Calculated properties

PBEsol ΔSCF on r2SCAN geometries gives a Cu–Al defect pair (Cu_{i}–Al_{Hf}) in monoclinic HfO2 (P21/c) (charge +2, atom: O with 1 Cu at 1.81 Å, 1 Al at 2.19 Å and 2 Hf at 2.26 to 2.28 Å, 1.8 Å from the defect) (remark: such values missed their lab check; less sure, as charge may have moved towards the hole) an oxygen 1s core-electron binding energy minus its value at the same site in the defect-free lattice of 0.92 eV and an O 1s core-level shift with respect to the site-averaged pristine bulk value of 0.68 eV. r²SCAN gives Cd-doped wurtzite ZnO with Cd on 8.33% of cation sites ((0001) film at 0% biaxial strain, one quasi-random Zn44Cd4O48 cell) (remark: the same calculation in HSE06 missed its lab check) a calculated bandgap energy (counting any defect levels) of 1.09 eV. r²SCAN gives an In atom (bonded to 5 O; to 6 O without the defect; 2.54 Å from the defect) at an O vacancy (charge 0; the missing O was bonded to 3 In and 1 Zn; nearest metals In at 1.9 Å, Zn at 2.3 Å, In at 2.4 Å, In at 2.5 Å and Zn at 2.8 Å) in amorphous indium gallium zinc oxide with an atomic ratio of In:Ga:Zn = 2:1:3 (remark: not checked against measurements; a learned potential made the glass; it may ionize in a larger cell; with the core hole its sign may differ) a ΔEB(In 1s, initial state) with respect to the pristine-film In average of 0.62 eV and an initial-state indium 1s core-electron binding energy minus that of the same atom without the defect of 0.34 eV. ωB97X-D3(BJ) predicts that Ir(acac)(cod) + H2O2 → Ir(OOH)(cod) + Hacac (gas phase) (Hacac: acetylacetone (enol), acac: acetylacetonate, cod: 1,5-cyclooctadiene) (remark: a species has a lower, rearranged form; a species is a high-lying singlet, not what would really form) has an entropy of reaction at 298 K and 1 bar of 28.5 J/(mol K) and a reaction zero-point energy change ΔE_ZPE of 0.5 kJ mol⁻¹. r²SCAN gives a Ga atom (bonded to 4 O; 3.52 Å from the defect) at an O vacancy holding two H (charge +2; as one H on metal and a hydroxyl; the missing O was bonded to 2 Ga; nearest metals Ga at 1.8 Å, Ga at 2.0 Å, Ga at 2.7 Å, In at 3.3 Å and In at 3.5 Å) in amorphous In-Ga mixed oxide with a molar In-to-Ga ratio of 1:2 (remark: such values missed their lab check; a learned potential made the glass) a ⁷¹Ga quadrupole coupling constant (C_Q) of 19.1 MHz and an electric field gradient asymmetry parameter of 0.48. r²SCAN gives Ag at the Al position (Ag_{Al}) in rhombohedral LaAlO3 (R-3c) a nearest-neighbour Ag–O distance, charge state +2 of 1.97 angstrom, an off-center displacement of Ag (charge state +2) of 0.00 angstrom, a nearest-neighbour Ag–O distance, charge state +1 of 1.98 angstrom, an off-center displacement of Ag (charge state +1) of 0.00 angstrom, a nearest-neighbour Ag–O distance, charge state 0 of 2.06 angstrom and an off-center displacement of Ag (charge state 0) of 0.00 angstrom. detailed balance with unit sticking on rev-vdW-DF2 gives adsorbed CH3CHNCH3 on Co/Si-terminated CoSi2(110) (remark: this method missed its lab check on binding energies) a lg(k_des/s⁻¹) at T = 200 °C of 1.1, a lg(k_des/s⁻¹) at T = 300 °C of 4.0 and a lg(k_des/s⁻¹) at T = 400 °C of 6.0. r2SCAN+rVV10 gives the reaction Al* + 3 F* + NH3(g) → Al vacancy + AlF3(NH3)(g) at a top Al atom (originally bonded to 5 F) on a-AlF3 (1.39 nm² cell) (remark: not checked against measurements; one site of one small amorphous model) an overall reaction energy per atom removed of 2.52 eV. GGA-PBEsol gives interstitial Ni in zinc-blende ZnS (F-43m) (in the lowest form on its migration path) (remark: not checked against measurements) a lowest eigenvalue of the elastic dipole tensor in charge state 0 (positive for lattice expansion) of 2.3 eV, an intermediate principal elastic dipole component, charge 0 (sign convention: positive = expansive) of 2.3 eV and a highest principal component of the elastic dipole tensor, P_max (charge state 0, positive for expansion of the host) of 4.7 eV. PBEsol on r2SCAN geometries gives Cr at the Ti position (Cr_{Ti}) in Al3 Ti1 (I4/mmm) a local magnetic moment on Cr of 0 μB. r2SCAN+rVV10 gives the reaction Nb-O + CH3OH → Nb-OCH3 + H-O of one molecule with one Nb-O bond in Nb2O5 (amorphous) (lowest found in a search over such bonds) (remark: barely checked against measurements; a learned potential made the glass; probably about 0.2 eV too low, to judge by coupled cluster on molecules; the search is unsure in glasses with a metal; the attacked bond doesn't fully break) a transition state energy ETS (referenced to the free gas and pristine glass) of -0.52 eV. r²SCAN predicts that an O atom (bonded to 2 In and 2 Ga; 3.40 Å from the defect) at interstitial H (charge +1; as a hydroxyl; nearest metals Zn at 2.5 Å, Zn at 2.5 Å, In at 2.6 Å, In at 2.7 Å and In at 2.8 Å) in amorphous indium gallium zinc oxide with an atomic ratio of In:Ga:Zn = 1:3:2 (remark: such values missed their lab check; a learned potential made the glass) has a ¹⁷O NMR quadrupolar coupling parameter C_Q of -2.85 MHz and an electric field gradient asymmetry parameter of 0.59. rev-vdW-DF2 gives the band of the bend of OH bonded to Ga (one mode per cell) at the reacting site before the step O-H* + Si2Cl6 → O-Si(SiCl3)Cl2* + HCl (SiCl3 = trichlorosilyl) on amorphous InGaZnO4 with a surface OH density of 6.9 nm⁻² (1.2 nm² cell) (remark: not checked against measurements; one small patch, and a learned potential made the glass) a surface-normal component of the infrared intensity per cell of 13 km/mol. HSE predicts that a Sn–Mn defect pair (Sn_{Ga}–Mn_{Ga}) in wurtzite GaN (P63mc) (in its lowest form at each charge) (remark: the pair may not be bound; not checked against measurements) has an Ω_rel for q = +2 with EF at the valence-band maximum of 7.2 Å3, a relaxation volume for q = +2, EF at the CBM of 19.4 Å3, a gradient of formation energy against tensile biaxial strain, (001) plane, charge +2, p-type limit (EF at VBM) of -213 meV/%, a minimum ∂E_form/∂ε over orientations, uniaxial tension along [100] with lateral relaxation, charge state +2, Fermi level at Ev of -99 meV/% and a strain coefficient of the formation energy (tension positive) for uniaxial loading along [100] with free lateral relaxation, most positive over orientations, charge +2, Fermi level at EV of -46 meV/%. ωB97M-V/C-PCM//B3LYP-D4 predicts that the formation of PH3 and AlCl2(OH)(H2O) from H2O and AlCl2(PH2)(H2O) in aqueous solution (undissociated molecules at 1 mol/L in pure water, no explicit solvent) (remark: checked against only a few measurements) has a G(products) − G(reactants) at 25 °C of -94.2 kJ mol⁻¹. rev-vdW-DF2 gives cyclo[C(CH3)(SiI2)CHCHCHCH]* → cyclo[C(CH3)(SiI)CHCHCHCH]* + I* on the Sc/Si-terminated ScSi(010) surface (axes c < a < b) (remark: not checked against measurements; a pose with a barely broken bond is lower) an energy change of the surface reaction, each species adsorbed on its own of -0.67 eV.